Computed values

| Compound | Symmetry | Case | Functional | Remark | Result |
|---|---|---|---|---|---|
| beta-Si3N4 | P63/m | As on N's site, charge +1, spin 1/2, on the N site with 3 Si at a mean 1.73 Å, about C3h symmetry, nucleus: N with 3 Si at 1.71 to 1.74 Å, 3.01 Å from the atom with the most spin, mean of 6 alike | DD-PBE0 on HSE06 geometries | this charge is never the stable one | isotropic part of the nitrogen-14 hyperfine tensor 2.17 MHz; ¹⁴N anisotropic hyperfine constant b (A∥ = a + 2b) 0.76 MHz; e²Qq/h (¹⁴N) -2.19 MHz; spin-up minus spin-down electron count in the atom's Voronoi cell 0.013 electrons |
| c-BN | - | vacant N site (VN), charge 0, spin 1/2, about D2d symmetry, nucleus: N with 4 B at 1.56 Å, 3.89 Å from the atom with the most spin, mean of 8 alike | r2SCAN on HSE06 geometries | in a test radical the isotropic part was over 25% off the all-electron value | isotropic part of the nitrogen-14 hyperfine tensor 1.09 MHz; ¹⁴N anisotropic hyperfine constant b (A∥ = a + 2b) 0.17 MHz |
| wurtzite GaN | - | vacancy–B complex (VGa–BGa), charge -1, spin 1, about C1 symmetry, nucleus: N with 1 B at 1.60 Å and 2 Ga at 1.99 to 2.00 Å, with the most spin | r2SCAN on HSE06 geometries | in a test radical the isotropic part was over 25% off the all-electron value | isotropic part of the nitrogen-14 hyperfine tensor 30.4 MHz; ¹⁴N anisotropic hyperfine constant b (A∥ = a + 2b) 19.1 MHz |
| N2OSi2 | Cmc21, No. 36 | vacancy–N complex (VO–NO), charge +2, spin 1/2, about Cs symmetry, nucleus: N with 3 Si at 1.71 to 1.73 Å, 2.67 Å from the atom with the most spin, mean of 2 alike | DFT-HSE06 | - | isotropic part of the nitrogen-14 hyperfine tensor 8.80 MHz; ¹⁴N anisotropic hyperfine constant b (A∥ = a + 2b) 3.07 MHz; e²Qq/h (¹⁴N) -1.95 MHz; ηQ 0.03; spin-up minus spin-down electron count in the atom's Voronoi cell 0.053 electrons; s-orbital spin population in the atom's PAW sphere 0.004 electrons |
| α-quartz O2Si | P3221, No. 154 | N–Ge complex (NO–GeSi), charge +1, spin 1, about C1 symmetry, nucleus: N with 1 Si at 1.81 Å and 1 Ge at 1.90 Å, part of the defect and with the most spin | r2SCAN on HSE06 geometries | in a test radical the isotropic part was over 25% off the all-electron value | isotropic part of the nitrogen-14 hyperfine tensor 54.5 MHz; ¹⁴N anisotropic hyperfine constant b (A∥ = a + 2b) -21.6 MHz |
| wurtzite AlN | - | C interstitial defect (C_i), charge +3, spin 1/2, about C3v symmetry, nucleus: N with 4 Al at 1.85 to 1.92 Å, 4.54 Å from the atom with the most spin, mean of 3 alike | DFT-HSE06 | this charge is never the stable one; a lower, rearranged state exists | isotropic part of the nitrogen-14 hyperfine tensor 2.19 MHz; ¹⁴N anisotropic hyperfine constant b (A∥ = a + 2b) 0.43 MHz; e²Qq/h (¹⁴N) 0.42 MHz; ηQ 0.05; spin-up minus spin-down electron count in the atom's Voronoi cell 0.008 electrons; s-orbital spin population in the atom's PAW sphere 0.001 electrons |
| o-HfO2 | Pca21, No. 29 | vacancy–N complex (VO–NO), charge 0, spin 1/2, on the O site with 3 Hf at a mean 2.10 Å and the O site with 4 Hf at a mean 2.18 Å, about C1 symmetry, nucleus: N with 4 Hf at 2.07 to 2.21 Å, part of the defect, 4.47 Å from the atom with the most spin | r2SCAN on HSE06 geometries | the electron may be partly the host's own; in a test radical the isotropic part was over 25% off the all-electron value | isotropic part of the nitrogen-14 hyperfine tensor 6.19 MHz; ¹⁴N anisotropic hyperfine constant b (A∥ = a + 2b) 2.09 MHz |
| cubic Y2O3 | Ia-3 | N on O's site, charge +3, spin 1, about C1 symmetry, nucleus: N with 1 O at 1.26 Å and 3 Y at 2.45 to 2.72 Å, part of the defect and with the most spin | r2SCAN on HSE06 geometries | this charge is never the stable one; in a test radical the isotropic part was over 25% off the all-electron value | isotropic part of the nitrogen-14 hyperfine tensor 37.3 MHz; ¹⁴N anisotropic hyperfine constant b (A∥ = a + 2b) -18.1 MHz |
| 4H-SiC | P63mc | B on C's site next to N on C's site, 4H polytype, charge +1, spin 1/2, on the hexagonal site of C and the quasi-cubic site of C, about C1 symmetry, nucleus: N with 4 Si at 1.89 to 1.91 Å, part of the defect, 3.09 Å from the atom with the most spin | r2SCAN on HSE06 geometries | in a test radical the isotropic part was over 25% off the all-electron value | isotropic part of the nitrogen-14 hyperfine tensor 0.03 MHz; ¹⁴N anisotropic hyperfine constant b (A∥ = a + 2b) 0.34 MHz |
| bixbyite In2O3 | Ia-3, No. 206 | N–N complex (NO–NO), charge +1, spin 1/2, about C2 symmetry, nucleus: N with 1 N at 1.40 Å and 3 In at 2.22 to 2.30 Å, part of the defect and with the most spin, mean of 2 alike | r2SCAN on HSE06 geometries | in a test radical the isotropic part was over 25% off the all-electron value | isotropic part of the nitrogen-14 hyperfine tensor 31.1 MHz; ¹⁴N anisotropic hyperfine constant b (A∥ = a + 2b) 22.8 MHz |
| α-Al2O3 | R-3c, No. 167 | N–N complex (NO–NO), charge +2, spin 1, about C1 symmetry, nucleus: N with 1 N at 1.28 Å and 3 Al at 1.94 to 2.25 Å, part of the defect and with the most spin | DD-PBE0 on HSE06 geometries | - | isotropic part of the nitrogen-14 hyperfine tensor 11.7 MHz; ¹⁴N anisotropic hyperfine constant b (A∥ = a + 2b) -11.5 MHz; e²Qq/h (¹⁴N) -1.66 MHz; spin-up minus spin-down electron count in the atom's Voronoi cell 0.817 electrons |